formula & symmetry & experiment & functional & bulk modulus [GPa] \\
\hline
ZnTaVO6 (zinc tantalum vanadium oxide) & P1 & - & MACE-MPA-0 (machine-learned potential) & 41 \\
ZnCd4S4Te & I-4 & - & HSE & 57 \\
BeMgCd2Se4 (beryllium magnesium cadmium selenide) & P-42m & - & MACE-MPA-0 (machine-learned potential) & 49 \\
SrAgSi & P63/mmc & - & HSE & 53 \\
LuGaB2O6 & R-3 & - & PET-OMAD-S (machine-learned potential) & 148 \\
ordered Hg0.75Mg0.25Se & R3m & - & PET-OMat-S (machine-learned potential) & 42 \\
hcp Re & - & bulk modulus = 372 GPa (300 K) & PET-OMAD-S (machine-learned potential) & 331 \\
intermetallic Ti3Nb2AlRu6 & C2/m & - & GGA-PBEsol & 242 \\
WP & P-6m2 & - & PET-OMAD-S (machine-learned potential) & 244 \\
intermetallic Pt2AuCu2 & C2/m & - & GGA-PBEsol & 212 \\
intermetallic MgScCo3Ni & R3m & - & PET-OMat-S (machine-learned potential) & 124 \\
Nb2AgC & R-3m & - & SevenNet-0 (machine-learned potential) & 130 \\
intermetallic Au2AgZn & P4/mmm & - & GGA-PBEsol & 144 \\
FrOsF6 (francium osmium fluoride) & R-3 & - & GGA-PBEsol & 8 \\
intermetallic BaMgAuGa2 & Imm2 & - & PET-OMat-S (machine-learned potential) & 46 \\
BaMg2P2O8 & P-3 & - & MACE-MPA-0 (machine-learned potential) & 63 \\